First-principles data

r2SCAN+U predicts that Co4CaO5 (I-4) has a magnetization M of 0.00 μ_B/atom.
r2SCAN+rVV10 gives Th2LaPS4 (P212121) a magnetization M of 0.00 μ_B/atom.
r2SCAN+rVV10 predicts that Sb2Te3Se (P-1) has a magnetization M of 0.00 μ_B/atom.
HSE06 gives NiMgO2 (P4/mmm) a magnetization M of 0.00 μ_B/atom.
HSE06 predicts that ZnMgO2 (Cm) has a magnetization M of 0.00 μ_B/atom.
r2SCAN+rVV10 predicts that Bi4As2Te3 (P-3m1) has a magnetization M of 0.00 μ_B/atom.
PBE gives ScCsF4 (P4/mmm) a magnetization M of 0.00 μ_B/atom.
r2SCAN+rVV10 gives IrAs (F-43m) a magnetization M of 0.00 μ_B/atom.
r2SCAN gives LiBC2N4 (Pc) a magnetization M of 0.00 μ_B/atom.
r2SCAN+rVV10 predicts that antifluorite dilithium selenide has a magnetization M of 0.00 μ_B/atom.
r2SCAN+rVV10 gives Ca2Ba2P2Te (R-3m) a magnetization M of 0.00 μ_B/atom.
r2SCAN+rVV10 gives ZrAgCl7 (P-1) a magnetization M of 0.00 μ_B/atom.
r2SCAN predicts that Nb4Ag2O11 (C2/m) has a magnetization M of 0.00 μ_B/atom.
r2SCAN predicts that Ir3Mn (P63/mmc) has a magnetization M of 0.00 μ_B/atom.
r2SCAN+rVV10 gives TaCsO2F2 (P-62m) a magnetization M of 0.00 μ_B/atom.
r2SCAN gives PdNi2Fe (I4/mmm) a magnetization M of 1.20 μ_B/atom.